Computed values

Calculations on Sr(OH)Br (C2/m) with hybrid DFT (HSE06) yield a calculated least direct gap of 5.75 eV and a calculated band gap with spin-orbit coupling of 5.69 eV.
With hybrid DFT (HSE06), we obtain for Al2 Cl8 Yb1 (I4<sub>1</sub>/acd, tetragonal) a calculated least direct gap of 3.86 eV, a calculated band gap with spin-orbit coupling of 3.21 eV and a calculated least direct gap with spin-orbit coupling of 3.21 eV.
With hybrid DFT (HSE06), we obtain for Fr1 Pr1 Te2 (R-3m, rhombohedral) (remark: 4f levels left out) a calculated least direct gap of 2.58 eV, a calculated band gap with spin-orbit coupling of 1.60 eV and a calculated least direct gap with spin-orbit coupling of 2.29 eV.
With hybrid DFT (HSE06), we obtain for In1 Li1 Mg1 O3 (Imm2, orthorhombic) a calculated least direct gap of 4.52 eV and a calculated band gap with spin-orbit coupling of 4.21 eV.
Calculations on C10H7NS (P-1) with hybrid DFT (HSE06) yield a calculated least direct gap of 4.10 eV and a calculated band gap with spin-orbit coupling of 4.04 eV.
With hybrid DFT (HSE06), we obtain for As1 Ga1 Sn1 Sr2 (P2<sub>1</sub>/m, monoclinic) a calculated least direct gap of 0.72 eV, a calculated band gap with spin-orbit coupling of 0.13 eV and a calculated least direct gap with spin-orbit coupling of 0.72 eV.
With hybrid DFT (HSE06), we obtain for Dy2 S5 Sn1 (Pbam, orthorhombic) (remark: 4f levels left out) a calculated least direct gap of 1.03 eV, a calculated band gap with spin-orbit coupling of 0.97 eV and a calculated least direct gap with spin-orbit coupling of 1.03 eV.
Calculations on ordered Rb<sub>0.5</sub>K<sub>1.5</sub>MgGe (Pm, monoclinic) with hybrid DFT (HSE06) yield a calculated least direct gap of 0.53 eV and a calculated band gap with spin-orbit coupling of 0.20 eV.
Calculations on ordered Rb<sub>0.25</sub>Na<sub>0.5</sub>Li<sub>0.25</sub>H (Cmcm, orthorhombic) with hybrid DFT (HSE06) yield a calculated least direct gap of 4.86 eV and a calculated band gap with spin-orbit coupling of 4.70 eV.
Calculations on ordered K<sub>0.6</sub>Na<sub>0.4</sub>I<sub>0.6</sub>Br<sub>0.4</sub> (I4/mmm, tetragonal) with r2SCAN+rVV10 yield a calculated least direct gap of 3.98 eV and a calculated band gap with spin-orbit coupling of 3.68 eV.
With hybrid DFT (HSE06), we obtain for Ba1 Ce1 Li1 Se3 (Cmcm, orthorhombic) a calculated least direct gap of 2.65 eV.
With hybrid DFT (HSE06), we obtain for Nb1 Rh2 Sb2 Y1 (Pmn2<sub>1</sub>, orthorhombic) a calculated least direct gap of 1.40 eV, a calculated band gap with spin-orbit coupling of 1.07 eV and a calculated least direct gap with spin-orbit coupling of 1.38 eV.